Calculated properties

Co3Cu5Ti8 in P4mm / HSE06 / electronic density of states near the Fermi level (within about 0.4 eV) 0.455 states/eV per atom / spin polarisation of the electronic states near the Fermi level 1.68 % / max. atomic spin moment ms 1.945 Bohr magnetons
Te8W5 in C2/m / r²SCAN / electronic density of states near the Fermi level (within about 0.4 eV) 0.520 states/eV per atom
HgSnSr2 in P4/mmm, P4/mmm ordering, 67% unlike pairs / LDA / electronic density of states near the Fermi level (within about 0.4 eV) 0.433 states/eV per atom
Ni6GaAl5 in Cmmm / GGA-PBEsol / electronic density of states near the Fermi level (within about 0.4 eV) 0.446 states/eV per atom / polycrystalline shear modulus in the Voigt-Reuss-Hill approximation 77.59 GPa / aggregate Young's modulus Y (VRH) 202.7 GPa / Poisson's ratio (Voigt–Reuss–Hill average) 0.306 / longitudinal wave velocity of the polycrystalline aggregate 6.508 km/s / S-wave velocity of the polycrystalline material 3.438 km/s
Mn3O2Sb2Sr2 in I4/mmm, NM calculation / GGA-PBEsol / electronic density of states near the Fermi level (within about 0.4 eV) 1.153 states/eV per atom / total energy relative to the ferromagnetically initialized calculation 606.9 meV per Mn atom
Ca2CoNi3 in C2/m, uniaxial [010] strain of +3.6% / GGA-PBEsol / electronic density of states near the Fermi level (within about 0.4 eV) 1.053 states/eV per atom / max. atomic spin moment ms 1.091 Bohr magnetons / strain energy per atom 6.907 meV/atom / longitudinal stress in uniaxial tension (+) or compression (−) 4.154 GPa
O5Zr3 in C2/c / WC (remark: doubtful: the average over energy may be far from the value at the Fermi level itself, and can even change the other way) / electronic density of states near the Fermi level (within about 0.4 eV) 0.356 states/eV per atom
AgAu5In4Sb4 in P-1, +1.5% (100) biaxial strain / mBEEF / electronic density of states near the Fermi level (within about 0.4 eV) 0.379 states/eV per atom